crystal  symmetry  method  Bi³⁺ A-band absorption energy [eV]
LiLa₃Ta₂O₈F₄  C2/c, #15  r2SCAN with spin-orbit coupling, ΔSCF scaled to measurement  4.47